HfFe5 [Cmmm] by r2SCAN meta-GGA → magnetic moment per atom 1.8 μB/atom
gamma′-Co4N by TASK → magnetic moment per atom 1.4 μB/atom
tetragonal Co3GeAl2 [P4/mmm] by HSE12 → magnetic moment per atom 0.4 μB/atom
hexagonal Cd2MnS3 [P6_3mc], on the lattice of Cd2ZnS3 by SCAN+rVV10 → magnetic moment per atom 0.8 μB/atom
tetragonal CsLiMnTe2 [I-4m2], +0.8% biaxial strain in the (001) plane by HSEsol (remark: not the ground state) → magnetic moment per atom 1.0 μB/atom
Sr2RuAlO6 [Fm-3m] by MS1 (remark: not the ground state) → magnetic moment per atom 0.3 μB/atom
tetragonal Fe6SnGe [P4/mmm], on the lattice of Fe6AlGe by BEEF-vdW → magnetic moment per atom 1.6 μB/atom
tetragonal Ti2Ag4Ni2B [I4/mmm], on the lattice of Ti2Rh4Ni2B by rMS-RPBEl → magnetic moment per atom 0.4 μB/atom